Calculated properties

We ran DFT-r2SCAN on NbNi2Ir (Cmcm) and found that its distance between the nearest nickel and iridium atoms is 2.56 angstrom and its distance between the nearest niobium and nickel atoms is 2.62 angstrom. We ran DFT-r2SCAN on Sc5In3 (P63/mcm, #193) and found that its interband ε2 at 0.5 eV is 53, its interband ε2 at 0.75 eV is 38, its interband ε2 at 1 eV is 34, its interband ε2 at 1.25 eV is 31, its interband ε2 at 1.5 eV is 24 and its interband ε2 at 2 eV is 12. We ran DFT-HSE06 on Ca2ScNbO6 (C2/m) and found that its calculated Eg is 4.7 eV. We ran DFT-r2SCAN on Fe3B2 (Immm) and found that its net magnetic moment μ is 1.4 Bohr magnetons per atom.